## Ca4Sb6O19 (I23)
DFT-r2SCAN results
first-neighbor distance r(Sb–O): 1.95 Å
first-neighbor distance r(Ca–O): 2.25 Å

## CaAu4Zn2Sn (R-3m)
DFT-r2SCAN results
first-neighbor distance r(Au–Zn): 2.57 Å
first-neighbor distance r(Au–Sn): 2.93 Å
first-neighbor distance r(Ca–Au): 3.12 Å

## Cs2RhO3 (Cmcm)
r2SCAN+rVV10 results
first-neighbor distance r(Rh–O): 1.76 Å
first-neighbor distance r(Cs–O): 2.95 Å

## Pb4Te2SeS (P2/m)
r2SCAN+rVV10 results
first-neighbor distance r(Pb–S): 3.02 Å
first-neighbor distance r(Pb–Se): 3.07 Å
first-neighbor distance r(Pb–Te): 3.20 Å

## Ag6TcCl12 (R-3)
r2SCAN+rVV10 results
first-neighbor distance r(Tc–Cl): 2.35 Å
first-neighbor distance r(Ag–Cl): 2.50 Å

## CsCl-type UAs
DFT-r2SCAN results
first-neighbor distance r(U–As): 3.07 Å

## Zr10In3Sb3 (P-62m)
DFT-r2SCAN results
Zr–Zr nearest-neighbor distance: 2.88 Å
first-neighbor distance r(Zr–In): 2.92 Å
first-neighbor distance r(Zr–Sb): 2.92 Å

## Sr2CaMg3Sn4 (P-4m2)
DFT-r2SCAN results
first-neighbor distance r(Mg–Sn): 2.74 Å
first-neighbor distance r(Ca–Sn): 3.05 Å
first-neighbor distance r(Sr–Mg): 3.69 Å

## Li2CeCoF8 (Cmmm)
r2SCAN+U results
first-neighbor distance r(Li–F): 1.91 Å
first-neighbor distance r(Co–F): 1.96 Å
first-neighbor distance r(Ce–F): 2.10 Å

## C17H11BrN2 (P-1)
r2SCAN+rVV10 results
first-neighbor distance r(C–H): 1.07 Å
first-neighbor distance r(C–N): 1.32 Å
C–C nearest-neighbor distance: 1.37 Å
first-neighbor distance r(C–Br): 1.90 Å

## Cu6Au2Al (C2/m)
DFT-r2SCAN results
Cu–Cu nearest-neighbor distance: 2.47 Å
first-neighbor distance r(Cu–Au): 2.59 Å
first-neighbor distance r(Cu–Al): 2.61 Å

## SrCa2Ag (P4mm)
DFT-r2SCAN results
first-neighbor distance r(Ca–Ag): 3.20 Å
first-neighbor distance r(Sr–Ag): 3.39 Å
Ca–Ca nearest-neighbor distance: 3.86 Å

## NaInBr2 (Fd-3m)
r2SCAN+rVV10 results
first-neighbor distance r(Na–Br): 2.99 Å
first-neighbor distance r(In–Br): 3.27 Å

## Y4ZrRh3 (I4/mcm)
DFT-r2SCAN results
first-neighbor distance r(Zr–Rh): 2.73 Å
first-neighbor distance r(Y–Rh): 2.90 Å

## Sr2Zn(OH)6 (P2_1/c)
DFT-r2SCAN results
first-neighbor distance r(O–H): 0.97 Å
first-neighbor distance r(Zn–O): 2.03 Å
first-neighbor distance r(Sr–O): 2.51 Å

## La3Rh2Ag2Si4 (Immm)
DFT-r2SCAN results
Si–Si nearest-neighbor distance: 2.39 Å
first-neighbor distance r(Rh–Si): 2.42 Å
first-neighbor distance r(Ag–Si): 2.51 Å
first-neighbor distance r(La–Si): 3.22 Å